{"formula": "Au2SrTe2", "sg": "P-3m1, no. 164", "xc": "r2SCAN+rVV10", "bulk modulus [GPa]": 43}
{"formula": "Zr3Co8Pt", "sg": "R3m", "xc": "r2SCAN", "bulk modulus [GPa]": 176}
{"formula": "Y2O2Se", "sg": "P63/mmc", "xc": "r2SCAN", "bulk modulus [GPa]": 119}
{"formula": "AgPd4W", "sg": "Pmmm, no. 47", "xc": "r2SCAN", "bulk modulus [GPa]": 190}
{"formula": "Sc3Ni2PdGa3", "sg": "P-62m", "xc": "r2SCAN", "bulk modulus [GPa]": 120}
{"formula": "HfIr4Mg3", "sg": "P4/mmm, no. 123", "xc": "r2SCAN", "bulk modulus [GPa]": 177}
{"formula": "InRh6Y5", "sg": "Immm, no. 71", "xc": "r2SCAN", "bulk modulus [GPa]": 123}
{"formula": "Cu4DyIn", "sg": "F-43m, no. 216", "xc": "r2SCAN", "bulk modulus [GPa]": 118}
{"formula": "Au6Pd2Y", "sg": "C2/m, no. 12", "xc": "r2SCAN", "bulk modulus [GPa]": 140}
{"formula": "HfNbNiSi2", "sg": "C2/m", "xc": "r2SCAN", "bulk modulus [GPa]": 193}
{"formula": "LaPt8Sr3", "sg": "R3m, no. 160", "xc": "r2SCAN", "bulk modulus [GPa]": 136}
{"formula": "CaSeO4·2H2O", "sg": "C2/c, no. 15", "xc": "r2SCAN+rVV10", "bulk modulus [GPa]": 47}